Calculated properties

When the HfN gate on 1.8-nm-thick HfO₂ and 0.5-nm-thick SiO₂ with a capping plane containing 1 Sr and an oxygen plane containing 2 N is calculated with Tsu-Esaki tunnelling with the PBEsol/HSE06 barrier and PBEsol band mass, the log10 of the gate leakage is -2.05 A/cm².
When NiO2 in P42/mnm is calculated with HSE06, the computed least direct gap is 0.07 eV.
We ran r2SCAN on the Ba₂SrPd₂(21-31) surface in R-3 and found that its surface energy is 0.53 J/m2.
We ran r2SCAN+rVV10 on TlSn₂Br₅ in I4/mcm and found that its net magnetic moment is 0.00 μB/atom.
When the layered lithium cobalt oxide(10-14) surface (ISPIN = 1) is calculated with r2SCAN, the surface energy is 1.39 J/m2.
We ran PBE on the Si–CH₂–Si(O) dimer functionalized with H₃CO– (left) and –NH₂ (right) at +2% applied strain and found that its strain and crowding energy is 0.95 eV per dimer.
When Cd₄Ge₃Se₁₀ in C2 is calculated with r2SCAN+rVV10, the density is 5.16 g/cm³, the energy above competing phases is 17 meV/atom and the cohesive energy is 3.11 eV/atom.
We ran PBEsol on the cation-first In₄PAs₃-on-AlGa₃Sb₄ heterojunction at a strain of +0.5% and found that its size of the barrier's strain is 1.98 %.